First-principles data

CaGa2P2 (P63/mmc); DFT-r2SCAN; Ga 4s orbital occupancy per atom 1.1; occupied Ga 4s band centre relative to the VBM -7.74 eV; Ga 4p orbital occupancy per atom 1.9; P 3p orbital occupancy per atom 4.1; occupied P 3p band centre relative to the VBM -3.78 eV
InSiTe3 (C2/m, monoclinic); r2SCAN+rVV10; principal component of the electric field gradient at the indium site -1.18 ×10²¹ V/m²; electric field gradient asymmetry η at the indium nucleus 0.19; In quadrupolar coupling constant C_Q (absolute value) 22.1 MHz; In NQR frequency ν_NQR (highest line) 3.67 MHz; principal component of the electric field gradient at the silicon site -2.64 ×10²¹ V/m²; electric field gradient asymmetry η at the silicon nucleus 0.00
IrLa4Zn (F-43m, cubic); DFT-r2SCAN; bulk modulus B 50 GPa
Mo2O4Zn (P-1, triclinic); r2SCAN+U; atomic volume 13 Å³/atom
Ca2Pt7CuP3 (I-4m2); DFT-r2SCAN; Cu quadrupolar coupling constant C_Q (absolute value) 6.00 MHz; Cu NQR frequency ν_NQR (highest line) 3.00 MHz
Br12Cs4InSb (P4/mmm, tetragonal); r2SCAN+rVV10; In quadrupolar coupling constant C_Q (absolute value) 45.0 MHz; In NQR frequency ν_NQR (highest line) 7.49 MHz; principal component of the electric field gradient at the antimony site -1.36 ×10²¹ V/m²; electric field gradient asymmetry η at the antimony nucleus 0.00; Sb quadrupolar coupling constant C_Q (absolute value) 17.8 MHz; Sb NQR frequency ν_NQR (highest line) 5.35 MHz
GePdS3 (C2/m, monoclinic); r2SCAN+rVV10; energy offset between the first and second valence bands 0.11 eV
Fr2NaAu2 (C2/c); DFT-r2SCAN; avg. Bader vol. (Fr) 46.8 Å^3; avg. Bader vol. (Na) 13.2 Å^3; avg. Bader vol. (Au) 45.4 Å^3
YAg2CuF8 (P-1); DFT-r2SCAN; magnetic moment at the Ag site -0.31 μB; magnetic moment at the Cu site 0.71 μB
C14H6S4 (C2/c); r2SCAN+rVV10; E_hull 196 meV atom⁻¹; E_coh 5.48 eV per atom; crystallographic density D_x 1.73 g/cm3
PbS3Ti (Pnma, orthorhombic); DFT-r2SCAN; E_hull 14 meV atom⁻¹; E_coh 4.42 eV per atom; crystallographic density D_x 5.28 g/cm3; energy of formation including the spin-orbit interaction -1.105 eV per atom; vs measured: PbS3Ti (tetragonal): density 5.6 g/cm³ (experimental density)
Mo2O13P3 (P-1, triclinic); r2SCAN+U; splitting between the top valence band and the next same-spin band 0.32 eV; energy distance to the opposite-spin VBM 1.21 eV